DFT results

Formula  Space group  Case  Method  Largest shift of a host atom [Å]
Ge2SnSiO8  P1  neutral O vacancy (site 7 of 8), 36-atom cell  DFT-PBEsol  0.482